crystal, space group, case, functional, remark, ionization potential [eV], observed
wurtzite silicon carbide, -, "(101̄0) surface, 10.7 Å film, hydrogen-capped", PBE+D3, -, 4.99, -
2H-aluminum nitride, -, "(112̄0) surface, 6.3 Å film", HSE06@PBE, -, 6.75, "AlN (P63mc): ionisation energy = 9.5 eV (air-exposed epitaxial film, unchanged after sputter and anneal, synchrotron ARUPS)"
AuInTe2, R3m, "(11-20) surface, 9.3 Å film", BLYP, -, 4.81, -
BiSbTe₃, "R3m, #160", "nanosheet, 1 layer", LDA, -, 5.31, -
BiSc₃SeTe₅, "Cm, #8", "nanosheet, 1 layer", LDA, doubtful, 5.10, -
Bi₃SbTe₆, "Cm, #8", "nanosheet, 1 layer", LDA, -, 5.46, -
MoOSe, P213, "(001) surface, 11.1 Å film", r²SCAN, "doubtful: the cells may differ in a second way, such as a distortion that only some of them made, so their differences needn't come from the stated change", 5.03, -
indium monosulfide, "P6₃/mmc, #194", "nanosheet, 4 layers", r2SCAN+D3(BJ), -, 6.17, -